Crystal & Symmetry & System & Functional & Remark & Result \\
\hline
Ag₃Sb₁₁ & Cm, No. 8 & - & HSEsol & - & volume per atom 32.4 Å³/atom \\
A15 Mo3Sn & Pm-3n & +0.8% biaxial strain in the (110) plane & r2SCAN+SOC & - & volume per atom 16.7 Å³/atom \\
BAlAs₂ & Pmm2, No. 25 & -3% biaxial strain in the (001) plane & PBEsol & - & volume per atom 17.1 Å³/atom \\
K₂AgAs & Cmcm, No. 63 & - & r2SCAN+SOC & - & formation energy -0.50 eV atom⁻¹ \\
BaLi₂AgZn & I4mm, No. 107 & - & HSE06 & - & formation energy -0.13 eV atom⁻¹ \\
Zn₃WN₄ & I4̄2m, No. 121 & - & HSE06 & without LO-TO splitting & maximum zone-center phonon frequency (no LO-TO splitting) 916 cm⁻¹ \\
Sr2NiCuSb2 & P-6m2 & +1.2% biaxial strain in the (0001) plane & PBEsol & - & computed bandgap 0.00 eV \\
Cd₂HgZn₂S₅ & R3m, No. 160 & - & PBEsol & without LO-TO splitting & maximum zone-center phonon frequency (no LO-TO splitting) 330 cm⁻¹ \\
CaNiLiGa & R3m, No. 160 & - & HSE06 & - & wavenumber of the lowest-lying optical phonon at the Brillouin zone centre (negative if imaginary) 129.0 cm⁻¹ \\
K₂Te₅ & C2/m, No. 12 & - & r2SCAN & - & wavenumber of the lowest-lying optical phonon at the Brillouin zone centre (negative if imaginary) 45.79 cm⁻¹ \\
RbScTe₂ & P3̄m1, No. 164 & - & PBEsol & without LO-TO splitting & maximum zone-center phonon frequency (no LO-TO splitting) 242 cm⁻¹ \\
B₄P₂AsSb & R3m, No. 160 & - & PET-MAD-S 1.6 (machine-learned potential) & - & formation energy -0.10 eV atom⁻¹ \\
Ag₂CdGeSeTe₃ & Cm, No. 8 & +2% uniaxial strain along [100], other dimensions held & r2SCAN & without LO-TO splitting & maximum zone-center phonon frequency (no LO-TO splitting) 232 cm⁻¹ \\
Ag2CoAl3 & P4/mmm & on the lattice of Ir2CoAl3 & HSE06 & - & wavenumber of the lowest-lying optical phonon at the Brillouin zone centre (negative if imaginary) 99.11 cm⁻¹ \\
Mo3Cu & P2/m & on the lattice of Mo3Ag & r2SCAN & - & wavenumber of the lowest-lying optical phonon at the Brillouin zone centre (negative if imaginary) 69.35 cm⁻¹ \\
B1 scandium monosulfide & - & +3.6% uniaxial strain along [110] & LDA & without LO-TO splitting & maximum zone-center phonon frequency (no LO-TO splitting) 345 cm⁻¹ \\